DFT results

We ran GGA-PBEsol on tetragonal Fe4Ti3 [I4/mmm] (remark: doubtful) and found that its magnetic moment per atom is 0.91 μ_B/atom.